Computed values

r2SCAN run on cerussite (lead carbonate) [Pnma, #62] finished: density = 6.58 g/cc, signed distance to the hull of all other phases (positive above) = -75 meV per atom, cohesive energy per atom = 5.28 eV/atom; vs observed: density = 6.55 g/cm³ (cerussite, aragonite type, specific gravity), cohesive energy = 2358.3 kJ/mol (298 K)